DFT results

Task: estimate the DFT-r2SCAN result for Ga solute at the Σ5(310)[001] STGB in fcc Ag (segregation site: most open Ag, boundary area per solute atom = 1.07 nm²) (remark: this method missed its lab check).
Answer: dopant or impurity segregation energy, bulk Ag substitutional site as zero (negative if trapped) 0.18 eV